We ran PET-OMat-S (machine-learned potential) on Al₉PtNi₂ (P4/mmm) (remark: without LO-TO splitting) and found that its top zone-centre optical mode is 363 cm^-1. We ran r2SCAN on Li₂Cr₃O₇ (P2₁/m) and found that its net spin moment is 0.5 μ_B/atom. When ZrSnS4 (P3m1) (+1.5% shear strain between [1-100] and [0001]) is calculated with PBE+D3(BJ), the calculated band gap is 0.9 eV. We ran PBEsol on hcp Cu ((0001)-plane biaxial strain: +1.6%, cell clamped out of plane) and found that its calculated band gap is 0.0 eV. As measured, unstrained Cu (phase not stated) has a band gap of 0 eV (a metal, no gap).